monoclinic Zr2BaO5 (C2/m, no. 12) / r²SCAN / rms displacement at 298 K (O, a): 0.110 Å / rms displacement at 298 K (O, b): 0.092 Å / rms displacement at 298 K (O, c): 0.099 Å
Sr2InF7 (P21/c) / r²SCAN / rms displacement at 298 K (Sr, a): 0.094 Å / rms displacement at 298 K (Sr, b): 0.084 Å / rms displacement at 298 K (Sr, c): 0.082 Å / rms displacement at 298 K (In, a): 0.078 Å / rms displacement at 298 K (In, b): 0.075 Å / rms displacement at 298 K (In, c): 0.076 Å
SrOs2P2 (I4/mmm) / r²SCAN / rms displacement at 298 K (Sr, c): 0.089 Å / rms displacement at 298 K (Sr, perpendicular to c): 0.103 Å / rms displacement at 298 K (Os, c): 0.099 Å / rms displacement at 298 K (Os, perpendicular to c): 0.056 Å / rms displacement at 298 K (P, c): 0.085 Å / rms displacement at 298 K (P, perpendicular to c): 0.074 Å
apatite-type NaSr3GdP3O12F / r²SCAN / rms displacement at 298 K (P, c): 0.072 Å / rms displacement at 298 K (P, perpendicular to c): 0.071 Å / rms displacement at 298 K (O, c): 0.099 Å / rms displacement at 298 K (O, perpendicular to c): 0.101 Å / rms displacement at 298 K (F, c): 0.187 Å / rms displacement at 298 K (F, perpendicular to c): 0.102 Å
tetragonal PtNd2BaO5 (P4/mbm, no. 127) / r²SCAN / rms displacement at 298 K (Ba, c): 0.102 Å / rms displacement at 298 K (Ba, perpendicular to c): 0.093 Å / rms displacement at 298 K (Nd, c): 0.071 Å / rms displacement at 298 K (Nd, perpendicular to c): 0.063 Å / rms displacement at 298 K (Pt, c): 0.053 Å / rms displacement at 298 K (Pt, perpendicular to c): 0.063 Å
monoclinic Al2GaTe3 (C2/m, no. 12) / r2SCAN+rVV10 / rms displacement at 298 K (Te, a): 0.133 Å / rms displacement at 298 K (Te, b): 0.111 Å / rms displacement at 298 K (Te, c): 0.125 Å
orthorhombic CrLaSe3 (Pnma, no. 62) / r²SCAN / rms displacement at 298 K (La, a): 0.099 Å / rms displacement at 298 K (La, b): 0.073 Å / rms displacement at 298 K (La, c): 0.091 Å / rms displacement at 298 K (Cr, a): 0.080 Å / rms displacement at 298 K (Cr, b): 0.077 Å / rms displacement at 298 K (Cr, c): 0.079 Å
Cu3(AsO4)2 (P-1) / r²SCAN / rms displacement at 298 K (O, a): 0.094 Å / rms displacement at 298 K (O, b): 0.104 Å / rms displacement at 298 K (O, c): 0.099 Å
monoclinic ordered Mg0.5Cd0.5Se (Pc, no. 7) / r2SCAN+rVV10 / rms displacement at 298 K (Se, a): 0.131 Å / rms displacement at 298 K (Se, b): 0.139 Å / rms displacement at 298 K (Se, c): 0.128 Å
orthorhombic Ba5B3O9F (Pnma, no. 62) / r²SCAN / rms displacement at 298 K (O, a): 0.117 Å / rms displacement at 298 K (O, b): 0.126 Å / rms displacement at 298 K (O, c): 0.107 Å / rms displacement at 298 K (F, a): 0.170 Å / rms displacement at 298 K (F, b): 0.141 Å / rms displacement at 298 K (F, c): 0.115 Å
Ba2Zn2As3 (C2/m) / r2SCAN+rVV10 / rms displacement at 298 K (As, a): 0.090 Å / rms displacement at 298 K (As, b): 0.097 Å / rms displacement at 298 K (As, c): 0.090 Å
tetragonal MnEuSbF (P4/nmm, no. 129) / r²SCAN / rms displacement at 298 K (Eu, c): 0.117 Å / rms displacement at 298 K (Eu, perpendicular to c): 0.095 Å / rms displacement at 298 K (Mn, c): 0.109 Å / rms displacement at 298 K (Mn, perpendicular to c): 0.099 Å / rms displacement at 298 K (Sb, c): 0.097 Å / rms displacement at 298 K (Sb, perpendicular to c): 0.095 Å
tetragonal Sc2Ba2O5 (P4/mmm, no. 123) / r²SCAN / rms displacement at 298 K (Ba, c): 0.117 Å / rms displacement at 298 K (Ba, perpendicular to c): 0.086 Å / rms displacement at 298 K (Sc, c): 0.065 Å / rms displacement at 298 K (Sc, perpendicular to c): 0.071 Å / rms displacement at 298 K (O, c): 0.132 Å / rms displacement at 298 K (O, perpendicular to c): 0.095 Å
KNaEuNbO5 (P4/nmm) / r²SCAN / rms displacement at 298 K (Nb, c): 0.068 Å / rms displacement at 298 K (Nb, perpendicular to c): 0.072 Å / rms displacement at 298 K (O, c): 0.114 Å / rms displacement at 298 K (O, perpendicular to c): 0.093 Å
rhombohedral VAlSc2O6 (R3, no. 146) / r2SCAN+U / rms displacement at 298 K (Sc, c): 0.070 Å / rms displacement at 298 K (Sc, perpendicular to c): 0.064 Å / rms displacement at 298 K (Al, c): 0.065 Å / rms displacement at 298 K (Al, perpendicular to c): 0.062 Å / rms displacement at 298 K (V, c): 0.062 Å / rms displacement at 298 K (V, perpendicular to c): 0.058 Å
rhombohedral Ba7AlB6O18 (R-3, no. 148) / r²SCAN / rms displacement at 298 K (O, c): 0.104 Å / rms displacement at 298 K (O, perpendicular to c): 0.110 Å
AgCu2NbSe4 (P-42m) / r2SCAN+rVV10 / rms displacement at 298 K (Ag, c): 0.101 Å / rms displacement at 298 K (Ag, perpendicular to c): 0.168 Å / rms displacement at 298 K (Cu, c): 0.145 Å / rms displacement at 298 K (Cu, perpendicular to c): 0.116 Å / rms displacement at 298 K (Nb, c): 0.093 Å / rms displacement at 298 K (Nb, perpendicular to c): 0.086 Å
monoclinic YOF (P21/c, no. 14) / r²SCAN / rms displacement at 298 K (F, a): 0.097 Å / rms displacement at 298 K (F, b): 0.123 Å / rms displacement at 298 K (F, c): 0.121 Å
monoclinic CH5ClNO3PZn (P21/c, no. 14) / r2SCAN+rVV10 / rms displacement at 298 K (N, a): 0.125 Å / rms displacement at 298 K (N, b): 0.149 Å / rms displacement at 298 K (N, c): 0.134 Å / rms displacement at 298 K (H, a): 0.196 Å / rms displacement at 298 K (H, b): 0.211 Å / rms displacement at 298 K (H, c): 0.199 Å
orthorhombic IrRuO4 (Cmmm, no. 65) / r²SCAN / rms displacement at 298 K (O, a): 0.065 Å / rms displacement at 298 K (O, b): 0.067 Å / rms displacement at 298 K (O, c): 0.055 Å
orthorhombic Sn2Mg3CuS8 (Imm2, no. 44) / r²SCAN / rms displacement at 298 K (Cu, a): 0.125 Å / rms displacement at 298 K (Cu, b): 0.105 Å / rms displacement at 298 K (Cu, c): 0.109 Å / rms displacement at 298 K (Mg, a): 0.110 Å / rms displacement at 298 K (Mg, b): 0.108 Å / rms displacement at 298 K (Mg, c): 0.106 Å
monoclinic PuSe2O6 (P21/c, no. 14) / r²SCAN / rms displacement at 298 K (O, a): 0.112 Å / rms displacement at 298 K (O, b): 0.117 Å / rms displacement at 298 K (O, c): 0.133 Å
orthorhombic HgPrCsSe3 (Cmcm, no. 63) / r2SCAN+rVV10 / rms displacement at 298 K (Hg, a): 0.146 Å / rms displacement at 298 K (Hg, b): 0.167 Å / rms displacement at 298 K (Hg, c): 0.113 Å / rms displacement at 298 K (Se, a): 0.111 Å / rms displacement at 298 K (Se, b): 0.123 Å / rms displacement at 298 K (Se, c): 0.113 Å
rhombohedral SmRbS2 (R-3m, no. 166) / r2SCAN+rVV10 / rms displacement at 298 K (Rb, c): 0.109 Å / rms displacement at 298 K (Rb, perpendicular to c): 0.129 Å / rms displacement at 298 K (Sm, c): 0.096 Å / rms displacement at 298 K (Sm, perpendicular to c): 0.083 Å / rms displacement at 298 K (S, c): 0.095 Å / rms displacement at 298 K (S, perpendicular to c): 0.093 Å